First-principles data

Within MACE-MPA-0+D3(BJ) (machine-learned potential), Rb3NaAuICl2 (Pm) is found to have a bulk elastic modulus of 17 GPa. ZrSe (P4/nmm) was studied in r²SCAN, where its mean density of states in a window of roughly ±0.4 eV centred on E_F equals 0.559 states/eV per atom.